First-principles data

| formula | space group | method | resistivity × MFP, worst axis [×10⁻¹⁶ Ω m²] |
|---|---|---|---|
| Cu<sub>2</sub>Zn<sub>9</sub>Zr | P6/mmm, #191 | r2SCAN | 19.4 |